DFT results

| compound | symmetry | system | functional | remark | E$_{f}$ [eV] |
|---|---|---|---|---|---|
| monoclinic sodium hexafluoroferrate(III) | - | neutral F vacancy (site 1 of 3), 40-atom cell, from the pure elements | r²SCAN | - | 4.68 |
| CdSnAsSb | #24 | neutral Cd on the Sb site, 32-atom cell, from the pure elements | N12 | doubtful: it includes the strain energy of another functional's geometry | 1.11 |
| CdHg5Te6 | P3m1 | neutral Te vacancy (site 5 of 6), 36-atom cell, from the pure elements | r²SCAN | - | 1.47 |
| CaY2Rh9 | C2/m | neutral Rh vacancy (site 1 of 3), 36-atom cell, from the pure elements | r²SCAN | - | 1.96 |
| GaAl$_{3}$B$_{2}$P$_{6}$ | #5 | neutral Al on the P site (next to 2 Al and 2 B), 36-atom cell, from the pure elements | r²SCAN | - | 2.53 |
| HfZrCN | #99 | neutral C vacancy (next to 5 Hf and 1 Zr), 48-atom cell, from the pure elements | PET-OMat-S (machine-learned potential) | - | 1.99 |
| Mn$_{2}$InTaO$_{6}$ | #146 | neutral Ta on the Mn site (6-fold site), 40-atom cell, from the pure elements | PBEsol | - | 0.40 |
| Hf4ZrS6Se4 | P3m1 | neutral Se-on-S antisite (site 1 of 6), 45-atom cell, from the pure elements | rVV10 | - | 0.62 |